SrPtIn4 in Cmcm by r²SCAN → formation energy -0.61 eV/atom
Ti5Te4 in I4/m by r²SCAN → formation energy -0.78 eV/atom
YAs2O4Cl in P2/c by r²SCAN+D4 → formation energy -2.17 eV/atom
Mg11Cu8Sn5Sb6 in C2 by r²SCAN → formation energy -0.24 eV/atom
orthorhombic CaCl2 in Pnnm by HSE → formation energy -2.58 eV/atom [measured: formation enthalpy -796 kJ/mol, or -2.75 eV/atom (deformed rutile, 298 K)]
NdOBr in P4/nmm by r²SCAN+rVV10 → formation energy -3.21 eV/atom
Na2CdGeO4 in Pc by r²SCAN → formation energy -1.77 eV/atom
BeP2O4F4 in C2 by PBE0 → formation energy -2.70 eV/atom